{"compound": "TiHfNbC3", "space_group": "I4mm", "method": "PET-OMAD-S (machine-learned potential)", "formation energy from the elements [eV/atom]": -0.87}
{"compound": "Sc2Cu3", "space_group": "I4/mmm", "method": "r²SCAN", "density of states within about 0.4 eV of the Fermi energy [states/eV per atom]": 0.572, "modulus of rigidity (Hill average) [GPa]": 41.14, "Young's modulus (Voigt–Reuss–Hill average) [GPa]": 109.1, "elastic constant C11 [GPa]": 134.6, "elastic constant C12 [GPa]": 95.39, "elastic constant C13 [GPa]": 83.67}
{"compound": "Ba3Ca3As2P4", "space_group": "P-62m", "system": "neutral oxygen at an interstitial site (O_i), 36-atom cell, from the pure elements", "method": "PBEsol+D3(BJ)", "remark": "doubtful: it includes the strain energy of another functional's geometry", "E_form [eV]": -3.68}
{"compound": "TaCo3", "space_group": "I4/mmm", "method": "HSE", "magnetic moment per atom [Bohr magnetons per atom]": 0.95}